crystal & system & method & remark & interfacial Zn–Pd contact density (Zn in the film, Pd in the electrode) [per nm²] & length of the shortest contact between zinc in the film and palladium in the electrode [Å] & mean separation of film Zn and electrode Pd atoms in contact across the interface [Å] \\
\hline
short-circuited metal-insulator-metal stack (metal: Pd(111), insulator: wurtzite ZnO(0001)) & 8 cation planes thick, fcc Pd strained to fit the film, abrupt single-domain model, at the interface that the polarization points toward & r²SCAN+rVV10 & not checked against measurements & 25.9 & 2.51 & 2.67 \\